Simulation summary

formula & space group & case & functional & remark & result \\
\hline
initially unpassivated palladium (111) surface with fluorine adsorbed to an areal density of 30.5 atoms/nm² & - & cell area 0.79 nm² & r2SCAN+rVV10 & a rebuilt layer, which a real surface needn't reach; its electronic state is in doubt; r2SCAN+rVV10's magnetism here may be an artefact & number of broken back bonds per cell 53 \\
amorphous indium gallium oxide with an atomic In:Ga ratio of 1:1 & - & O atom (bonded to 1 In and 2 Ga; 2.51 Å from the defect) at interstitial H (charge +1; as a hydroxyl; nearest metals In at 2.5 Å, Ga at 2.5 Å, Ga at 2.7 Å, Ga at 3.1 Å and Ga at 3.1 Å) & r²SCAN & not checked against measurements; a learned potential made the glass; includes a lasting rearrangement of the glass; without the cell's charged background, about 0.2 eV higher per unit of positive charge; with the core hole its sign may differ & initial-state O 1s core-level binding energy shift relative to the O average in the defect-free film 0.74 eV; defect-induced initial-state shift in the O 1s binding energy of the same atom 0.44 eV \\
cubic ordered Mg0.25Zn0.75Se & P-43m, No. 215 & arsenic incorporated on the zinc sublattice (As_{Zn}), alloy with ordered site occupancies & HSE06 & - & ZPL position for hole capture by a center of charge 0 1.78 eV; lattice relaxation energy for hole capture by the 0 charge state 0.99 eV; mean phonon energy E_ph for capture of a hole by the 0 charge state 16 meV; lower bound on the electron–phonon coupling strength (Huang–Rhys S) for hole capture at defect charge 0 62.2; classical barrier for nonradiative hole capture in charge state 0 0.16 eV; luminescence peak if a centre of charge 0 captures a hole radiatively 0.80 eV \\
clean RuO2(110) & - & etch step NF3(g) → F (on 1 Ru) + NF2 (on 1 Ru) (NF3 breaking its N-F bond), cell area 1.18 nm² & RPBE//r2SCAN+rVV10 & not checked against measurements; its electronic state is in doubt; r2SCAN+rVV10's magnetism here may be an artefact & E_a from the adsorbed state 0.20 eV; transition-state energy vs. reactants at infinite separation 0.32 eV; reverse barrier 1.92 eV; overall barrier height, max(E_j − E_i) for state j after state i 0.32 eV \\